First-principles data

When InCuSnS3 (P21/m) is calculated with HSE06, the lowest ω_opt(Γ) (< 0 if imaginary) is 22.26 cm^-1.
When Ti2SiO6 (C2) is calculated with rSCAN (remark: doubtful: it includes the strain energy of another functional's geometry), the ΔE_mix vs. P3221 SiO2 and P3221 TiO2 is 8.017 meV atom⁻¹.
We ran PBEsol on In5P2As2Sb (R3m) and found that its lowest ω_opt(Γ) (< 0 if imaginary) is 27.52 cm^-1.
We ran MACE-MPA-0 (machine-learned potential) on Ba2FeCd (R3m) and found that its G_Hill is 5.27 GPa, its Hill Young's modulus EH is 13.77 GPa, its single-crystal elastic constant C11 is 30.59 GPa, its single-crystal elastic constant C12 is 16.06 GPa, its single-crystal elastic constant C13 is 5.47 GPa and its single-crystal elastic constant C33 is 10.80 GPa.
We ran optPBE-vdW on Co3Al (Fm-3m) and found that its magnetization M is 0.97 Bohr magnetons per atom.
We ran GAM on HgZn8 (I4/mmm) (remark: without LO-TO splitting) and found that its highest phonon wavenumber at q = 0 (without LO–TO splitting) is 169 cm^-1.
We ran PBEsol on La2Zr2O5S2 (I4/mmm) (under 6 GPa) (remark: without LO-TO splitting) and found that its highest phonon wavenumber at q = 0 (without LO–TO splitting) is 870 cm^-1.
We ran HSE06 on MgAl2TiO6 (R-3) and found that its calculated smallest valence-to-conduction band gap at the same k-point is 5.192 eV.